compound, system, theory, contribution of sulfur 3p atomic orbitals to the molecular orbital that loses an electron on vertical ionization [%], RMS radius of the orbital vacated by vertical ionization [Å]
gaseous S2, name: disulfur, ωB97M-V//ωB97X-D3(BJ), 100, 1.6
gaseous S3, name: trisulfur, ωB97M-V//ωB97X-D3(BJ), 95, 1.6